First-principles data

## monoclinic NbTeBr3 [#13], Se_Te, site fraction 1/8
optB86b-vdW results
calculated largest energy gap near the Fermi level: 0.579 eV
calculated energy gap between occupied and unoccupied states: 0.579 eV

## cristobalite-type germanium dioxide [#92], Ti_Ge, site fraction 1/8
vdW-DF-C09 results
calculated largest energy gap near the Fermi level: 3.608 eV
calculated energy gap between occupied and unoccupied states: 3.608 eV
experimental value: undoped GeO2 (rutile, P42/mnm): band gap 4.68 eV

## trigonal CsGeBiBr6 [#149]
DD-RSH-CAM results
calculated largest energy gap near the Fermi level: 4.617 eV
calculated energy gap between occupied and unoccupied states: 4.617 eV

## trigonal Ga3AlPAs3 [#156], neutral v_Ga (next to 3 As and 1 P), simulation box of 32 atoms
M06-SX results
remark: doubtful: a hybrid seldom loses a moment, so this one has probably kept a false state from its start
calculated largest energy gap near the Fermi level: 1.306 eV
calculated energy gap between occupied and unoccupied states: 0.000 eV
M_tot per cell: 0.000 Bohr magnetons
maximum spin magnetic moment on a single atom: 0.000 Bohr magnetons

## Ca3Al3Si2NbO14 [P321], Hg substituting for Al, 1 in 6
RS-DDH results
calculated largest energy gap near the Fermi level: 3.424 eV
calculated energy gap between occupied and unoccupied states: 2.618 eV
M_tot per cell: 1 Bohr magnetons
maximum spin magnetic moment on a single atom: 0.273 Bohr magnetons

## gamma-indium monoselenide, Li_Se (site 1 of 2), site fraction 1/14
r²SCAN+rVV10 results
calculated largest energy gap near the Fermi level: 0.884 eV
calculated energy gap between occupied and unoccupied states: 0.000 eV
experimental value: undoped InSe (γ, R3m): band gap 1.29 eV

## monoclinic Rb2AgCl7 [#12], neutral v_Rb, simulation box of 40 atoms
DFT-PBEsol results
remark: doubtful: the moment doesn't fit the electron count, so bands are partly filled on this k-mesh
calculated largest energy gap near the Fermi level: 0.749 eV
calculated energy gap between occupied and unoccupied states: 0.000 eV

## monoclinic LaTiNbO6 [#5], S_O (site 2 of 6), site fraction 1/24
AM05 results
remark: doubtful: the cells may differ in a second way, such as a distortion that only some of them made, so their differences needn't come from the stated change
calculated largest energy gap near the Fermi level: 2.356 eV
calculated energy gap between occupied and unoccupied states: 2.356 eV

## trigonal Ba3ZrTi2O9 [#164], neutral v_Ti, simulation box of 30 atoms
revM06 results
remark: doubtful: the run may have ended in a false, metastable or unconverged electronic or spin state
calculated largest energy gap near the Fermi level: 2.026 eV
calculated energy gap between occupied and unoccupied states: 0.000 eV

## monoclinic Ga2Al5As7 [#8], neutral v_Al (site 2 of 5), simulation box of 42 atoms
DFT-HSE06 results
calculated largest energy gap near the Fermi level: 1.612 eV
calculated energy gap between occupied and unoccupied states: 0.000 eV

## cubic Fr2ScTlBr6 [#225]
DFT-HSE06 results
calculated largest energy gap near the Fermi level: 4.246 eV
calculated energy gap between occupied and unoccupied states: 4.246 eV

## trigonal SrBeSbH [#156], Bi_Sb, site fraction 1/9
SCAN results
calculated largest energy gap near the Fermi level: 1.615 eV
calculated energy gap between occupied and unoccupied states: 1.615 eV